RbInPo (Cmcm) by LDA → enthalpy of formation -0.59 eV/atom
Hf$_{3}$ZrS$_{4}$Te$_{4}$ (Pm), 2D slab, 2-layer by r2SCAN+D3(BJ) → avg. NN distance r$_{NN}$ 2.644 Å, separation of the outermost nuclei along the surface normal 10.52 Å, mean layer spacing 6.553 Å
MgAg$_{2}$SnTeSe$_{3}$ (Cm) by SevenNet-l3i5 (machine-learned potential) → enthalpy of formation -0.44 eV/atom
Ti$_{5}$Al$_{11}$ (P4mm), neutral Ti-on-Al antisite (site 1 of 7), 32-atom simulation cell, Ti-rich chemical potentials by MACE-MPA-0 (machine-learned potential) → E$_{form}$ -0.41 eV
SnPd$_{7}$Te$_{8}$ (Cm), widely separated impurity pair by GGA-PBEsol (remark: doubtful) → pair interaction energy (negative = attractive) 0.197 eV
ScMo2Fe9 (R-3m), neutral Mo vacancy, 36-atom cell by vdW-DF2 → density of states within about 0.4 eV of the Fermi energy 1.294 states/eV per atom, spin polarization ratio near the Fermi energy -1.77 %, M$_{tot}$ per cell 29.2 Bohr magnetons, maximum local spin moment 1.613 Bohr magnetons
tetragonal silver gallium disulfide, Pd dopant on an Ag site, 25% Pd substitution by HSE → cell length a 5.787 Å, c-axis lattice parameter 10.21 Å, average nearest-neighbor distance at the 4-coordinate dopant site 2.476 Å, atomic volume change ΔΩ/Ω$_{0}$ -1.800 %
CdHg$_{5}$Te$_{6}$ (P1) by HSE → calculated E$_{LUMO}$ − E$_{HOMO}$ 0.124 eV
SnGe$_{5}$Si$_{2}$ (P3m1), As dopant on a Si site (site 3 of 4), 25% As substitution by HSE → density of states within about 0.4 eV of the Fermi energy 0.127 states/eV per atom
PdNi$_{5}$(10$\bar{1}$0) surface (P$\bar{6}$2m), film thickness 7.5 Å by PBEsol+SOC → net magnetization 0.67 μB/atom
Cr$_{5}$Mn(110) surface (C2/m), film thickness 10.6 Å by HSE (remark: doubtful: it includes the strain energy of another functional's geometry) → surface energy σ 3.94 J/m2
HfZr2Sc3CoBi2 (Amm2) by HSE → density of states within about 0.4 eV of the Fermi energy 0.572 states/eV per atom, ΔH$_{mix}$ relative to Hf$_{4}$Zr$_{2}$CoBi$_{2}$ (Amm2) and Zr$_{2}$Sc$_{4}$CoBi$_{2}$ (Amm2) 35.26 meV per atom
In5GaAs2Sb4 (P1), neutral Ga-on-Sb antisite (site 4 of 4), 36-atom cell, from the pure elements by PET-MAD-S 1.6 (machine-learned potential) → E$_{form}$ 1.26 eV
Ti$_{2}$Ir$_{2}$SiGe (P$\bar{6}$m2) by HSE → cell volume per atom 14.5 Å^3/atom
CsAu$_{2}$P(110) surface (Cmcm), film thickness 8.7 Å by HSE → electron affinity 2.47 eV
ScNbO4 (Pnc2), Ge substituting for Nb, 1 in 8 by LDA (remark: doubtful: it includes the strain energy of another functional's geometry) → substitution energy 6.51 eV